Calculated properties

monoclinic HfO2(-111) after chlorination, with terminal and bridging Cl densities of 2.3 and 6.9 per nm², recoil ejection of HfCl from the surface, single trajectory, 22.82 eV kick to the whole HfCl group along the outward normal (5 Hf-O and 1 Hf-Cl surface bonds, Hf 2.30 Å below the topmost atom), 1.31 nm² cell at 0 K, fragment taken as the kicked atoms with the ligands they carried, less any lost on the way; r2SCAN molecular dynamics; inward force on the departing fragment at 13.02 fs 4.45 eV/Å; inward force on the departing fragment at 23.43 fs 5.60 eV/Å; inward force on the departing fragment at 36.77 fs 6.52 eV/Å; inward force on the departing fragment at 51.66 fs 7.25 eV/Å; inward force on the departing fragment at 67.17 fs 7.01 eV/Å; inward force on the departing fragment at 85.72 fs 5.48 eV/Å